DFT results

With DFT (r2SCAN), we obtain for an In atom (bonded to 5 O; 3.39 Å from the defect) at interstitial H (charge -1; as H on metal; nearest metals In at 1.8 Å, In at 2.9 Å, Zn at 3.3 Å, In at 3.4 Å and Zn at 3.5 Å) in InGaZnO$_4$ (amorphous, low density, 5.24 g/cm³) (remark: not checked against measurements; a learned potential made the glass; usually not the lowest form at this charge; without the cell's charged background, about 0.2 eV higher per unit of positive charge; with the core hole its sign may differ) an initial-state In 1s binding-energy shift (relative to its element's mean in the defect-free film) of -0.34 eV and an initial-state In 1s binding-energy shift (relative to the same atom without the defect) of -0.01 eV.